[ωB97X-D3(BJ)] transition state of the gas-phase reaction MoH2Cp2 + Si(OH)2(OSiH3)2 → MoH(OSi(OH)(OSiH3)2)Cp2 + H2, singlet path; second reactant: a molecular model of a geminal silanol; surface modeled: silica: magnitude of the imaginary frequency = 582 cm-1, Mo-H distance (additional bond between the two reactants) = 2.38 Å, Mo-H Mayer bond order (additional bond between the two reactants) = 0.19, total Hirshfeld charge on the first reactant's atoms = 0.59 e
[ωB97X-D3(BJ)] the transition state of the gas-phase protolysis TiBr4 + N2H4 → Ti(NH2NH)Br3 + HBr, singlet path, step 2 of 2: magnitude of the imaginary frequency = 584 cm-1, total Hirshfeld charge on the first reactant's atoms = -0.34 e
[ωB97X-D3(BJ)] the transition state of the gas-phase abstraction SiBr4 + CH3 → SiBr3 + CH3Br, doublet path: magnitude of the imaginary frequency = 223 cm-1, total Hirshfeld charge on the first reactant's atoms = -0.08 e, net spin population on the first reactant's atoms = 0.66
[ωB97X-D3(BJ)] transition state of the gas-phase abstraction Ir(EtCp)(cod) + CH3 → Ir(cyclo[C(CHCH3)CHCHCHCH])(cod) + CH4, doublet path; cod: 1,5-cyclooctadiene: magnitude of the imaginary frequency = 1710 cm-1, total Hirshfeld charge on the first reactant's atoms = 0.02 e, net spin population on the first reactant's atoms = 0.47
[ωB97X-D3(BJ)] the transition state of the gas-phase ligand exchange RhCl3 + Zn(C2H5)2 → Rh(C2H5)Cl2 + Zn(C2H5)Cl, singlet path: magnitude of the imaginary frequency = 74 cm-1, Rh-C distance (additional bond between the two reactants) = 2.63 Å, Rh-C Mayer bond order (additional bond between the two reactants) = 0.24, Rh-H distance (additional bond between the two reactants) = 1.84 Å, Rh-H Mayer bond order (additional bond between the two reactants) = 0.18, total Hirshfeld charge on the first reactant's atoms = -0.12 e
[ωB97X-D3(BJ)] transition state of the gas-phase reaction MoH2Cp2 + SiH3OH → MoH(OSiH3)Cp2 + H2, singlet path; second reactant: a molecular model of a lone silanol, in its smallest model; surface modeled: silica: magnitude of the imaginary frequency = 675 cm-1, Mo-H distance (additional bond between the two reactants) = 2.33 Å, Mo-H Mayer bond order (additional bond between the two reactants) = 0.19, total Hirshfeld charge on the first reactant's atoms = 0.58 e
[ωB97X-D3(BJ)] transition state of the gas-phase ligand metathesis of GeH4 with SiH2Cl2 yielding GeH3Cl and SiH3Cl, singlet-state reaction: magnitude of the imaginary frequency = 242 cm-1, Ge-Si distance (additional bond between the two reactants) = 2.96 Å, Ge-Si Mayer bond order (additional bond between the two reactants) = 0.19, total Hirshfeld charge on the first reactant's atoms = 0.22 e
[ωB97X-D3(BJ)] the transition state of the gas-phase silylation B(CH3)3 + SiH4 → CH3B(CH3)SiH3 + CH4, singlet path: magnitude of the imaginary frequency = 1003 cm-1, B-H distance (additional bond between the two reactants) = 1.26 Å, B-H Mayer bond order (additional bond between the two reactants) = 0.34, total Hirshfeld charge on the first reactant's atoms = -0.08 e
[ωB97X-D3(BJ)] gas-phase transition state leading from Co(CH2CHCH2)(CO)2 and H2 to the oxidative-addition product CoH2(CH2CHCH2)(CO)2, step 2 of 2 along the singlet reaction coordinate: magnitude of the imaginary frequency = 377 cm-1, total Hirshfeld charge on the first reactant's atoms = 0.05 e
[ωB97X-D3(BJ)] gas-phase transition state leading from RhCl(CO) and N2H4 to the oxidative-addition product Rh(NH2)2Cl(CO), on the triplet potential energy surface: magnitude of the imaginary frequency = 946 cm-1, total Hirshfeld charge on the first reactant's atoms = -0.13 e, net spin population on the first reactant's atoms = 1.40
[ωB97X-D3(BJ)] transition state of the gas-phase reaction CoCp(CO)2 + Si(OH)(NH2)3 → Co(OSi(NH2)3)(CO)2 + CpH, singlet path; second reactant: a molecular model of a silanol on nitride; surface modeled: silicon nitride (remark: another of the model's groups binds in the highest saddle, which may lie too low): magnitude of the imaginary frequency = 1360 cm-1, Co-N distance (additional bond between the two reactants) = 2.02 Å, Co-N Mayer bond order (additional bond between the two reactants) = 0.53, total Hirshfeld charge on the first reactant's atoms = -0.17 e
[ωB97X-D3(BJ)] transition state of the gas-phase oxidative addition Rh(acac)(cod) + SiH2Cl2 → RhH(SiHCl2)(acac)(cod), singlet path; acac: acetylacetonate, cod: 1,5-cyclooctadiene: magnitude of the imaginary frequency = 69 cm-1, total Hirshfeld charge on the first reactant's atoms = 0.09 e